Calculated properties

Task: estimate the DFT-r2SCAN result for H interstitial defect in amorphous InGaZnO$_4$ (charge -1, with H bonded to Zn at 1.78 Å, Ga at 1.80 Å, In at 2.08 Å, and 2.41 Å from the nearest O) (remark: a learned potential made the glass; this method's wavenumbers just missed their lab check).
Answer: top harmonic frequency among the H vibrations 1511 cm⁻¹ and Bader charge of H -0.52 e